Calculated properties

Y₄N₂S₃ [C2/m] by G0W0@r2SCAN => lowest direct r2SCAN+G0W0 bandgap 2.71 eV, lowest direct bandgap relative to the fundamental bandgap (one-shot GW from r2SCAN) 0.06 eV
rock-salt LiCl [Fm3̄m], start: r²SCAN by G0W0@r2SCAN => lowest direct r2SCAN+G0W0 bandgap 9.66 eV, lowest direct bandgap relative to the fundamental bandgap (one-shot GW from r2SCAN) 0.00 eV; vs experiment: band gap 9.4 eV (rock salt, mostly low-temperature values)
HfO(ClO₂)₂ [C222₁] by G0W0@r2SCAN => lowest direct r2SCAN+G0W0 bandgap 6.08 eV, lowest direct bandgap relative to the fundamental bandgap (one-shot GW from r2SCAN) 0.03 eV
RhBO₃ [R3̄c] by G0W0@r2SCAN => lowest direct r2SCAN+G0W0 bandgap 2.81 eV, lowest direct bandgap relative to the fundamental bandgap (one-shot GW from r2SCAN) 0.04 eV